First-principles data

GGA-PBE predicts that tetragonal Mn<sub>2</sub>CuAuIn<sub>8</sub> in P422, No. 89 (+1% uniaxial deformation along [110]) has an average strain perpendicular to the loading direction of -0.282 %. GGA-PBE predicts that SnGeO4 in Cmmm (+1.5% uniaxial strain along [100], other dimensions held) has a frequency of the lowest Γ-point optical mode (negative values denote imaginary frequencies) of 128.8 cm⁻¹.